Task: estimate the r2SCAN+rVV10 result for LiIn2PaSe4 (P2/m).
Answer: field gradient Vzz (Li) -0.009 ×10²¹ V/m², field gradient's asymmetry (Li) 0.59, quadrupole coupling size (Li) 0.0087 MHz and highest NQR line (Li) 0.0046 MHz

Q: What does r2SCAN give for Nb2FeCo3 (P63/mmc)?
A: The plasma frequency is 1.92 eV, the rms Fermi velocity is 1.26 ×10⁵ m/s, the resistivity times mean free path is 18.5 ×10⁻¹⁶ Ω m², the lowest plasma frequency is 1.82 eV, the highest plasma frequency is 2.10 eV and the resistivity times mean free path along best axis is 15.2 ×10⁻¹⁶ Ω m².

Q: What does r2SCAN give for Y3Ru2Zn9 (Immm)?
A: The reflectance (450 nm) is 52 %, the reflectance (550 nm) is 61 %, the reflectance (633 nm) is 65 % and the reflectance (650 nm) is 65 %.

Task: estimate the r2SCAN result for BiRhS (P213).
Answer: mean Bader basin volume (Bi) 22.4 Å³, mean Bader basin volume (Rh) 17.2 Å³ and mean Bader basin volume (S) 19.4 Å³

Task: estimate the r2SCAN result for LiZr3Ir4 (I4/mmm).
Answer: absorption of a small sphere in water (400 to 700 nm) 14 μm²/μm³ and absorption of a small sphere in water (700 to 1350 nm) 4.3 μm²/μm³

Task: estimate the r2SCAN+rVV10 result for C15H15N3O2S (P-1).
Answer: nearest neighbours (H–O) 0.99 Å, nearest neighbours (H–N) 1.01 Å, nearest neighbours (C–H) 1.08 Å, nearest neighbours (C–N) 1.30 Å, nearest neighbours (C–O) 1.35 Å and nearest neighbours (C–C) 1.38 Å

Task: estimate the r2SCAN shifted to the HSE06 gap + SOC result for BiGaSnO5 (C2/c).
Answer: refractive index at long wavelengths 2.18, electronic permittivity 4.74, refractive index at 589 nm 2.28, birefringence at long wavelengths 0.097, birefringence at 589 nm 0.100 and Abbe number 15

Q: What does r2SCAN give for Na2BeSiO4 (P21/c)?
A: The shear modulus is 56.1 GPa, the Young's modulus is 140 GPa, the Poisson ratio is 0.25, the density is 2.85 g/cm³, the hydrostatic bulk modulus is 92.6 GPa and the universal anisotropy index is 0.27.